Simulation summary

rigid-ion Morse (force field) run on monoclinic TiGeO₄ [No. 14], -1.5% uniaxial strain along [100] finished: energy relative to the unstrained structure = 2.410 meV atom⁻¹, σ_uniaxial (tensile > 0) = -5.236 GPa
PET-MAD-S 1.6 (machine-learned potential) run on trigonal BaSi2 [P-3m1], -4.5% biaxial strain in the (0001) plane, other dimensions held finished: energy relative to the unstrained structure = 47.80 meV atom⁻¹, ⟨σ∥⟩ (tension positive) = -7.711 GPa
MEAM (force field) run on orthorhombic Fe₃Co [No. 65], +1.6% uniaxial strain along [100] finished: energy relative to the unstrained structure = 0.918 meV atom⁻¹, σ_uniaxial (tensile > 0) = 1.577 GPa
PET-OMat-S (machine-learned potential) run on monoclinic WTiO₄ [No. 14], -1% uniaxial strain along [100] finished: energy relative to the unstrained structure = 0.872 meV atom⁻¹, σ_uniaxial (tensile > 0) = -2.015 GPa